{"compound": "montroydite (mercury monoxide)", "method": "DFT (LDA)", "remark": "doubtful: it includes the strain energy of another functional's geometry", "relative total energy (P3221 phase taken as zero) [meV/atom]": -3.02}